Relaxed structures from a DFT study of In on B's site at the B core of the 30° Shockley partial in BP (F-43m)

They can include metastable forms and reference structures, such as a clean host or a free molecule. Learned potentials proposed many of the starting structures, and made any amorphous part.

The defect in the dipole's cell (B287InP288, charge -2), relaxed in r2SCAN:
576
Lattice="17.1489 -15.7539 0.7958 16.2748 15.7539 -0.6512 0 0 12.8304" pbc="T T T"
P 10.005 7.529 -0.253
B 11.881 8.176 -0.157
B 22.996 8.198 -0.192
P 13.774 4.898 -0.104
P 19.337 4.911 -0.082
B 15.627 5.556 -0.082
B 21.173 5.575 -0.122
P 15.612 7.52 -0.094
P 21.158 7.53 -0.132
B 17.465 8.176 -0.088
P 17.474 10.14 -0.066
P 11.904 10.151 -0.14
B 13.777 10.8 -0.075
B 19.323 10.794 -0.083
P 17.546 2.287 -0.015
B 13.821 2.936 -0.049
B 19.378 2.95 -0.04
P 13.825 12.769 -0.008
P 19.352 12.758 -0.031
B 15.693 13.428 0.015
P 10.33 -0.361 0.142
B 12.132 0.308 0.078
B 17.625 0.323 0.062
B 10.366 -2.339 0.239
B 21.443 -2.283 0.197
P 24.923 -2.979 0.29
B 8.584 -5.023 0.382
B 25.218 -4.932 0.415
P 8.574 -3.107 0.374
P 6.723 -5.619 0.473
B 4.914 -2.341 0.577
In 27.118 -2.238 0.714
P 4.96 -0.344 0.707
B 3.168 0.329 0.784
P 32.952 -0.336 0.934
B 31.143 0.338 0.982
P 3.362 2.304 0.958
B 5.267 2.94 1.034
P 5.303 4.91 1.1
P 27.41 0.034 1.191
B 27.604 3.05 1.249
P 27.621 4.985 1.27
B 7.188 5.541 1.253
B 9.068 8.206 1.315
P 9.143 2.23 1.425
P 25.744 2.467 1.439
P 10.964 4.892 1.42
B 23.933 5.619 1.381
P 23.925 7.557 1.384
B 11.004 2.921 1.486
B 22.14 2.971 1.507
P 16.564 4.903 1.531
P 22.106 4.93 1.469
B 12.829 5.551 1.48
B 18.408 5.561 1.522
P 12.82 7.518 1.466
P 18.391 7.521 1.511
B 14.682 8.175 1.506
B 20.234 8.177 1.484
P 14.698 10.143 1.531
P 20.238 10.133 1.502
B 16.558 10.799 1.548
B 20.401 0.333 1.64
P 14.769 2.282 1.578
P 20.316 2.298 1.565
B 16.609 2.941 1.577
P 16.602 12.766 1.609
B 18.453 13.426 1.598
P 7.659 -0.549 1.669
P 13.049 -0.342 1.701
P 18.571 -0.33 1.671
P 24.078 -0.264 1.658
B 9.379 0.286 1.717
B 14.871 0.319 1.673
P 14.964 -13.425 1.762
B 16.821 -12.769 1.752
P 16.866 -10.804 1.809
B 18.726 -10.156 1.825
P 18.739 -8.189 1.848
B 15.036 -7.525 1.845
P 15.017 -5.567 1.833
B 16.862 -4.913 1.82
P 11.291 -2.977 1.84
P 16.814 -2.951 1.773
B 13.116 -2.307 1.782
B 18.653 -2.294 1.77
B 13.19 -10.127 1.861
P 13.191 -8.175 1.876
B 20.601 -7.542 1.887
P 20.588 -5.571 1.869
B 11.324 -4.937 1.882
B 22.447 -4.91 1.924
P 22.37 -2.928 1.879
B 24.199 -2.237 1.909
P 24.348 -8.223 2.024
B 9.505 -7.567 1.966
P 9.499 -5.633 1.968
B 7.656 -2.448 1.976
B 25.73 0.628 2.022
P 26.229 -5.552 2.086
B 5.803 -4.973 2.101
P 5.814 -3.026 2.136
B 28.148 -4.978 2.289
B 5.996 0.287 2.293
P 2.259 -0.34 2.374
B 0.444 0.33 2.42
B 30.139 -2.313 2.45
P 28.333 -3.046 2.57
P 30.253 -0.319 2.585
P 6.216 2.247 2.631
B 28.506 0.428 2.711
P 28.531 2.398 2.82
B 8.136 2.859 2.938
P 8.133 4.858 2.9
B 26.698 5.636 2.897
B 24.826 3.159 3.007
P 24.833 5.049 2.993
B 10.006 5.539 2.989
P 10.008 7.526 2.959
B 23.003 8.189 3.016
P 11.969 2.27 3.136
P 23.054 2.345 3.119
P 13.774 4.898 3.105
P 19.342 4.91 3.125
B 15.627 5.556 3.126
B 21.179 5.574 3.085
P 15.614 7.521 3.114
P 21.162 7.529 3.075
B 11.891 8.152 3.069
B 17.467 8.177 3.119
P 11.91 10.113 3.094
P 17.479 10.142 3.141
B 13.781 10.797 3.143
B 19.329 10.799 3.123
B 23.088 0.358 3.213
P 17.55 2.287 3.192
B 13.818 2.935 3.158
B 19.384 2.948 3.168
P 13.872 12.773 3.235
P 19.367 12.765 3.173
B 15.722 13.429 3.249
P 17.727 -13.439 3.342
P 10.289 -0.358 3.345
P 15.804 -0.334 3.29
P 21.297 -0.314 3.278
B 12.104 0.307 3.282
B 17.636 0.324 3.269
B 19.601 -12.779 3.366
B 14.089 -12.731 3.4
P 14.111 -10.78 3.446
P 19.65 -10.815 3.429
B 15.956 -10.137 3.425
P 15.962 -8.178 3.445
B 17.812 -7.53 3.448
P 17.795 -5.568 3.434
B 14.087 -4.915 3.437
P 14.043 -2.955 3.393
P 19.587 -2.949 3.406
B 10.358 -2.329 3.441
B 15.877 -2.297 3.367
B 21.418 -2.28 3.43
B 21.526 -10.173 3.488
P 21.543 -8.197 3.506
B 12.266 -7.525 3.492
P 12.249 -5.573 3.481
B 19.645 -4.914 3.454
P 10.425 -8.183 3.558
B 23.415 -7.544 3.594
P 23.416 -5.555 3.56
B 8.578 -4.989 3.579
B 25.293 -4.875 3.646
P 8.559 -3.053 3.57
P 25.311 -2.879 3.589
P 6.727 -5.617 3.679
B 4.937 -2.334 3.78
P 5.036 -0.348 3.907
B 25.796 0.562 3.889
B 27.26 -2.26 3.984
B 3.212 0.32 3.973
P 27.481 -0.274 4.208
P 32.954 -0.334 4.17
B 31.137 0.342 4.219
P 3.375 2.297 4.16
B 5.279 2.93 4.235
P 5.31 4.906 4.303
B 27.613 3.064 4.434
P 25.792 2.418 4.494
P 27.622 4.993 4.474
B 7.192 5.541 4.457
B 9.07 8.204 4.526
P 9.141 2.225 4.635
P 10.964 4.887 4.629
B 23.928 5.634 4.624
P 23.921 7.57 4.617
B 10.998 2.918 4.697
B 22.134 2.975 4.727
P 16.564 4.902 4.738
P 22.103 4.936 4.688
B 12.831 5.541 4.693
B 18.408 5.561 4.728
P 12.825 7.504 4.678
P 18.393 7.521 4.717
B 14.685 8.17 4.716
B 20.236 8.179 4.69
P 14.705 10.138 4.74
P 20.242 10.135 4.708
P 24.177 -0.261 4.758
P 14.765 2.28 4.785
P 20.311 2.3 4.783
B 16.607 2.94 4.783
B 16.566 10.797 4.758
P 16.627 12.764 4.822
B 18.475 13.426 4.809
P 7.622 -0.523 4.888
P 13.027 -0.341 4.91
P 18.562 -0.329 4.895
B 9.344 0.284 4.923
B 14.858 0.318 4.879
B 20.385 0.335 4.87
P 14.97 -13.425 4.979
B 16.826 -12.768 4.966
P 16.869 -10.804 5.019
B 18.73 -10.153 5.034
P 15.016 -5.566 5.042
B 16.859 -4.913 5.029
P 11.277 -2.967 5.049
P 16.808 -2.951 4.986
B 13.105 -2.304 4.99
B 18.645 -2.294 4.984
B 13.19 -10.124 5.067
P 13.191 -8.173 5.084
P 18.744 -8.186 5.055
B 15.035 -7.524 5.053
B 20.608 -7.535 5.093
P 20.599 -5.563 5.073
B 11.317 -4.927 5.091
B 22.463 -4.898 5.127
P 22.432 -2.92 5.056
B 24.304 -2.223 5.091
P 24.353 -8.22 5.23
B 9.497 -7.546 5.181
P 9.486 -5.604 5.179
B 7.649 -2.409 5.19
P 26.232 -5.556 5.299
B 5.805 -4.967 5.308
P 5.824 -3.021 5.342
B 28.115 -4.927 5.465
B 6.007 0.294 5.546
P 28.149 -2.939 5.573
B 30.054 -2.306 5.621
P 2.296 -0.34 5.573
B 0.48 0.331 5.623
P 30.161 -0.318 5.804
P 6.213 2.249 5.844
B 28.314 0.371 5.892
P 28.47 2.35 6.004
B 8.13 2.862 6.144
P 8.132 4.858 6.106
B 26.702 5.622 6.102
B 24.899 2.976 6.191
P 24.87 4.949 6.187
B 10.006 5.538 6.196
P 10.008 7.525 6.162
B 22.995 8.212 6.228
P 11.964 2.265 6.347
P 23.081 2.32 6.317
P 13.776 4.887 6.312
P 19.337 4.913 6.334
B 15.627 5.552 6.334
B 21.172 5.58 6.294
P 15.617 7.517 6.321
P 21.159 7.536 6.285
B 11.883 8.172 6.256
B 17.47 8.175 6.327
P 11.9 10.15 6.274
P 17.484 10.139 6.349
B 13.775 10.801 6.339
B 19.334 10.798 6.331
B 23.222 0.361 6.395
P 17.543 2.288 6.401
B 13.816 2.928 6.368
B 19.376 2.952 6.376
P 13.83 12.772 6.407
P 19.38 12.763 6.382
B 15.703 13.43 6.431
P 17.741 -13.439 6.548
P 15.79 -0.334 6.498
P 21.372 -0.317 6.464
B 12.081 0.305 6.504
B 17.617 0.324 6.477
B 14.055 -12.761 6.604
B 19.611 -12.781 6.569
P 19.655 -10.816 6.634
B 15.948 -10.147 6.632
P 17.797 -5.568 6.639
B 14.081 -4.915 6.644
P 14.033 -2.955 6.6
P 19.607 -2.947 6.6
B 15.866 -2.297 6.573
B 21.461 -2.281 6.616
P 10.251 -0.355 6.552
P 14.095 -10.797 6.652
B 21.53 -10.175 6.692
P 15.958 -8.184 6.651
P 21.545 -8.198 6.711
B 12.261 -7.528 6.699
B 17.812 -7.532 6.654
P 12.243 -5.573 6.688
B 19.651 -4.913 6.656
B 10.345 -2.32 6.654
P 10.419 -8.188 6.764
B 23.416 -7.544 6.8
P 23.415 -5.554 6.766
B 8.566 -4.958 6.802
P 8.537 -3.014 6.793
P 25.291 -2.864 6.806
P 6.722 -5.602 6.892
B 25.287 -4.87 6.852
B 4.945 -2.335 6.994
B 27.212 -2.256 7.141
P 5.045 -0.353 7.129
B 3.225 0.321 7.187
P 32.963 -0.335 7.347
B 31.149 0.338 7.394
P 3.377 2.298 7.367
B 5.274 2.938 7.441
P 27.368 -0.284 7.516
P 5.308 4.909 7.512
B 27.599 3.03 7.655
P 27.618 4.972 7.681
B 7.19 5.54 7.664
B 9.069 8.199 7.73
P 9.123 2.22 7.841
P 25.768 2.398 7.837
P 10.96 4.882 7.836
B 23.933 5.619 7.798
P 23.923 7.561 7.801
B 10.989 2.911 7.904
B 22.139 2.972 7.921
P 16.563 4.902 7.947
P 22.105 4.932 7.884
B 12.828 5.538 7.89
B 18.406 5.561 7.938
P 12.824 7.501 7.867
P 18.392 7.52 7.928
B 14.683 8.17 7.917
B 20.234 8.179 7.901
P 14.702 10.14 7.94
P 20.24 10.134 7.92
P 14.763 2.279 7.995
P 20.315 2.299 7.979
B 16.605 2.94 7.993
B 16.564 10.798 7.959
P 16.621 12.766 8.011
B 18.471 13.426 8.005
P 13.024 -0.341 8.119
P 18.568 -0.33 8.082
P 24.071 -0.275 8.077
B 9.287 0.282 8.134
B 14.855 0.317 8.09
B 20.397 0.334 8.05
P 14.97 -13.431 8.175
B 16.826 -12.771 8.165
P 16.868 -10.807 8.223
B 18.729 -10.157 8.238
P 15.014 -5.569 8.245
B 16.858 -4.915 8.232
P 16.807 -2.952 8.182
B 13.102 -2.304 8.2
B 18.645 -2.296 8.174
B 13.185 -10.134 8.274
P 13.187 -8.18 8.289
P 18.743 -8.19 8.26
B 15.032 -7.528 8.259
B 20.605 -7.54 8.298
P 20.594 -5.569 8.279
B 11.315 -4.926 8.299
B 22.454 -4.907 8.333
P 11.273 -2.965 8.256
P 22.415 -2.933 8.264
B 24.273 -2.237 8.317
P 24.352 -8.223 8.437
B 9.496 -7.546 8.383
P 9.484 -5.603 8.384
B 7.636 -2.407 8.442
B 25.759 0.533 8.407
P 26.231 -5.562 8.497
B 5.802 -4.968 8.523
P 5.817 -3.023 8.562
B 28.117 -4.937 8.657
P 28.152 -2.953 8.695
B 30.066 -2.315 8.809
P 7.662 -0.521 8.778
P 2.282 -0.34 8.779
B 0.458 0.33 8.829
B 5.947 0.303 8.758
P 30.243 -0.333 8.982
B 28.464 0.339 9.066
P 6.196 2.254 9.054
P 28.514 2.337 9.2
P 8.128 4.854 9.316
B 26.696 5.629 9.301
B 8.121 2.856 9.354
B 24.839 3.115 9.404
P 24.839 5.02 9.395
B 10.002 5.533 9.403
P 10.005 7.519 9.367
B 11.889 8.146 9.446
B 23.001 8.188 9.433
P 23.052 2.336 9.528
P 13.771 4.895 9.519
P 19.341 4.909 9.541
B 15.624 5.555 9.541
B 21.178 5.573 9.5
P 15.612 7.519 9.528
P 21.161 7.528 9.492
B 17.465 8.176 9.534
P 11.911 10.102 9.455
B 13.779 10.795 9.543
B 19.326 10.796 9.54
B 23.078 0.356 9.623
P 11.961 2.263 9.554
P 17.549 2.287 9.606
B 13.812 2.932 9.575
B 19.383 2.948 9.582
P 17.477 10.14 9.555
P 13.864 12.772 9.595
P 19.362 12.762 9.591
B 15.719 13.427 9.624
P 15.804 -0.335 9.7
P 21.29 -0.318 9.686
B 12.091 0.301 9.716
B 17.635 0.323 9.681
P 17.732 -13.44 9.753
B 14.074 -12.758 9.805
B 19.605 -12.783 9.775
P 19.651 -10.818 9.841
B 15.95 -10.148 9.837
P 17.791 -5.572 9.844
B 14.086 -4.916 9.849
P 14.041 -2.956 9.804
P 19.579 -2.954 9.795
B 15.876 -2.298 9.778
B 21.407 -2.287 9.804
P 10.255 -0.355 9.772
P 14.101 -10.798 9.856
B 21.525 -10.175 9.899
P 15.957 -8.186 9.857
P 21.54 -8.201 9.918
B 12.264 -7.529 9.903
B 17.809 -7.535 9.859
P 12.247 -5.575 9.891
B 19.64 -4.92 9.86
B 10.344 -2.325 9.867
P 10.423 -8.189 9.963
B 23.411 -7.55 10.006
P 23.409 -5.563 9.97
B 8.573 -4.985 10.022
B 25.283 -4.885 10.05
P 8.544 -3.048 10.014
P 25.285 -2.888 9.998
P 6.725 -5.619 10.099
B 4.929 -2.336 10.203
B 27.241 -2.28 10.265
P 5.004 -0.348 10.333
B 25.793 0.518 10.294
B 3.198 0.322 10.407
P 27.477 -0.303 10.62
P 32.949 -0.338 10.569
B 31.126 0.336 10.623
P 3.366 2.301 10.578
B 5.264 2.944 10.649
P 5.302 4.911 10.721
B 27.611 3.045 10.822
P 25.792 2.386 10.905
P 27.62 4.98 10.873
B 7.186 5.539 10.872
B 9.065 8.197 10.937
P 10.958 4.883 11.044
B 23.932 5.618 11.027
P 23.925 7.556 11.024
P 9.122 2.217 11.054
B 10.991 2.909 11.113
B 22.135 2.971 11.139
P 22.104 4.931 11.1
B 12.824 5.545 11.103
B 18.407 5.56 11.143
P 12.818 7.514 11.082
P 18.389 7.52 11.133
B 14.681 8.172 11.127
B 20.232 8.175 11.106
P 14.698 10.14 11.149
P 20.234 10.13 11.126
P 24.152 -0.278 11.165
P 14.767 2.281 11.199
P 20.312 2.297 11.195
B 16.608 2.94 11.198
P 16.563 4.903 11.153
B 16.558 10.797 11.168
P 16.604 12.763 11.224
B 18.454 13.425 11.219
P 13.048 -0.343 11.317
P 18.562 -0.331 11.307
B 14.87 0.318 11.292
B 20.384 0.332 11.282
P 14.966 -13.43 11.386
B 16.823 -12.772 11.375
P 16.865 -10.808 11.431
B 18.725 -10.159 11.446
B 16.86 -4.915 11.441
P 16.812 -2.953 11.394
P 22.354 -2.937 11.426
B 13.114 -2.307 11.404
B 18.65 -2.296 11.389
B 24.174 -2.251 11.437
B 9.301 0.274 11.387
B 13.188 -10.131 11.476
P 13.19 -8.179 11.494
P 18.738 -8.193 11.467
B 15.035 -7.527 11.466
B 20.598 -7.546 11.506
P 15.016 -5.569 11.453
P 20.584 -5.576 11.484
B 11.323 -4.936 11.505
B 22.439 -4.917 11.532
P 11.287 -2.975 11.458
P 24.345 -8.228 11.645
B 9.504 -7.568 11.59
P 9.498 -5.634 11.589
P 26.221 -5.568 11.699
B 5.797 -4.978 11.726
P 28.296 -3.079 11.691
B 7.634 -2.443 11.665
B 28.138 -5.002 11.824
P 5.803 -3.034 11.77
B 30.102 -2.32 11.987
P 7.63 -0.545 12.009
P 2.265 -0.341 11.989
B 0.457 0.329 12.035
B 5.914 0.306 11.961
P 30.158 -0.322 12.214
B 28.332 0.421 12.298
P 6.19 2.262 12.263
P 28.485 2.386 12.399
P 8.127 4.862 12.524
B 26.707 5.609 12.51
B 8.124 2.866 12.562
B 24.894 2.981 12.6
P 24.87 4.948 12.594
B 10.004 5.54 12.611
P 23.079 2.318 12.73
B 23.218 0.36 12.809
P 11.973 2.269 12.758
P 15.8 -0.335 12.912
P 21.368 -0.318 12.879
P 17.729 -13.44 12.963
B 19.599 -12.782 12.986
B 14.064 -12.745 13.013
P 19.645 -10.82 13.05
B 15.95 -10.143 13.046
P 14.044 -2.958 13.013
P 19.598 -2.948 13.016
B 15.877 -2.299 12.987
P 14.1 -10.788 13.065
B 21.516 -10.183 13.11
P 15.959 -8.182 13.066
P 21.527 -8.215 13.127
B 12.266 -7.535 13.112
B 17.812 -7.532 13.068
P 12.25 -5.58 13.1
P 17.796 -5.568 13.054
B 14.088 -4.919 13.058
B 19.648 -4.915 13.072
P 10.426 -8.203 13.174
B 23.388 -7.576 13.216
P 23.374 -5.607 13.179
